DFT results

compound & space group & system & measured & method & remark & result \\
\hline
Sr$_{3}$Pt & P6$_{3}$22, no. 182 & - & - & r²SCAN+rVV10 & - & average volume per atom 41.7 Å^3/atom \\
MoRh$_{2}$Al(1 1 0) slab & P4/mmm, no. 123 & t$_{film}$ = 7.9 Å & - & r²SCAN+D3(BJ)+SOC & - & electronic density of states near the Fermi level (within about 0.2 eV) 0.727 states/eV per atom \\
La$_{2}$TiIr$_{4}$Ge$_{3}$ & C222, no. 21 & Cu-for-Ir substitution (site 1 of 3), 1 in every 12 substituted & - & DFT (PBEsol) & - & substitution energy E$_{sub}$ 1.07 eV \\
MgTaN$_{2}$(1 0 1) slab & I4$_{1}$/amd, no. 141 & t$_{film}$ = 11.5 Å & - & r2SCAN meta-GGA & - & average distance from each atom to its closest neighbor 2.084 Å; film thickness t from the outermost nuclear positions 10.79 Å; separation of the closest pair of atoms 1.900 Å \\
V2Ir3Pt3 & P-6m2 & neutral Pt-on-V antisite (site 2 of 2), 24-atom cell & - & DFT (PBEsol) & - & electronic density of states near the Fermi level (within about 0.4 eV) 0.930 states/eV per atom \\
W$_{2}$RuCuAl$_{4}$ & Pmm2, no. 25 & neutral Cu on the Al site (next to 8 Al and 4 W), supercell of 32 atoms & - & r2SCAN meta-GGA & - & electronic density of states near the Fermi level (within about 0.4 eV) 0.557 states/eV per atom \\
ordered InGaS$_{0.5}$Te$_{2.5}$ & Cm, no. 8 & neutral S on the Te site (next to 1 Ga and 2 In), 30-atom supercell, referenced to the pure elements & - & DFT-LDA & doubtful: it includes the strain energy of another functional's geometry & formation enthalpy -0.48 eV \\
Sc$_{3}$HfZn$_{4}$ & P4/mmm, no. 123 & neutral Sc vacancy (site 1 of 2), supercell of 32 atoms & - & r2SCAN meta-GGA & - & electronic density of states near the Fermi level (within about 0.4 eV) 0.729 states/eV per atom \\
Chevrel phase CaMo$_{6}$S$_{8}$ & - & P-for-S substitution (next to 1 Ca and 3 Mo), 1 in every 16 substituted & - & SG4 & doubtful: it includes the strain energy of another functional's geometry & substitution energy E$_{sub}$ 1.81 eV \\
NbCoAl & I4mm, no. 107 & Mn-for-Nb substitution, 1 in every 9 substituted & - & mBEEF & - & electronic density of states near the Fermi level (within about 0.4 eV) 0.645 states/eV per atom; spin polarization around the Fermi energy -10.68 %; total magnetic moment per cell 14.51 μB; max. atomic spin moment m$_{s}$ 3.683 μB \\
Pd4Au3 & Immm & (001) surface, 9.9 Å film & - & r2SCAN meta-GGA & - & specific surface energy 1.61 J/m^2 \\
Ba$_{5}$SrO$_{6}$ & C2/m, no. 12 & - & - & r²SCAN+D3(BJ)-ATM & - & directional harmonic mean hole mass ⟨1/m$_{h}$*⟩⁻¹ 1.031 m₀ \\
Fe$_{6}$Co$_{2}$Pd$_{3}$Ni & P4mm, no. 99 & - & - & DFT-LDA & - & electronic density of states near the Fermi level (within about 0.4 eV) 0.985 states/eV per atom; spin polarization around the Fermi energy -48.90 %; max. atomic spin moment m$_{s}$ 2.787 μB \\
Co$_{3}$Pt$_{13}$ & Amm2, no. 38 & neutral Pt vacancy (site 2 of 7), supercell of 32 atoms & - & DFT (PBEsol) & - & electronic density of states near the Fermi level (within about 0.4 eV) 1.318 states/eV per atom; spin polarization around the Fermi energy -31.29 %; total magnetic moment per cell 19.44 μB; max. atomic spin moment m$_{s}$ 2.138 μB \\
AuCoF$_{6}$ & - & 2D sheet & - & LDA+U & - & max. atomic spin moment m$_{s}$ 3.013 μB \\
B19 WIr(0 0 1) slab & Pmma, no. 51 & t$_{film}$ = 19.2 Å & - & r2SCAN meta-GGA & - & average distance from each atom to its closest neighbor 2.715 Å; film thickness t from the outermost nuclear positions 17.45 Å; separation of the closest pair of atoms 2.690 Å \\
FeSi2 & Cmce & - & band gap 0.85 eV (orthorhombic β, 298 K, direct) & DFT-LDA & - & computed maximum bandgap in the neighbourhood of the Fermi energy 0.675 eV; computed E$_{LUMO}$ − E$_{HOMO}$ 0.675 eV \\
cubic perovskite BaNbO3 & Pm-3m & Al substituting for Nb, 1 in 7 & - & r2SCAN meta-GGA & - & substitution energy E$_{sub}$ -0.79 eV \\
ordered PdTe$_{0.5}$SeS$_{0.5}$(1 0 0) slab & P2$_{1}$, no. 4 & t$_{film}$ = 6.1 Å & - & r2SCAN meta-GGA & - & electron affinity (EA) 4.30 eV \\
ordered Hg$_{0.5}$Zn$_{0.5}$Se$_{0.25}$Te$_{0.75}$ & R3m, no. 160 & - & - & r2SCAN meta-GGA & - & lattice parameter a 4.402 Å; unit-cell parameter c 43.51 Å \\
CuAg$_{3}$Ge$_{4}$P$_{4}$S$_{4}$ & R3m, no. 160 & - & - & SCAN+rVV10 & doubtful: it includes the strain energy of another functional's geometry & enthalpy of mixing ΔH$_{mix}$ from the R3m end members CuGePS and AgGePS 15.03 meV/atom \\
Sc$_{3}$FeC$_{4}$(0 1 0) slab & Immm, no. 71 & t$_{film}$ = 4.3 Å & - & PBEsol+DMFT & - & maximum dynamically screened moment of a d shell in the paramagnetic state 0.232 μB; largest instantaneous d-shell magnetic moment 1.752 μB; mass enhancement factor 1.118 \\
LaPtPdGa2 & P4/nmm & (100) surface, 6.5 Å film & - & r²SCAN+SOC & - & work function 3.82 eV \\
AlB$_{3}$N$_{2}$P$_{2}$ & Cm, no. 8 & - & - & TASK & - & computed E$_{g}$^dir 2.640 eV \\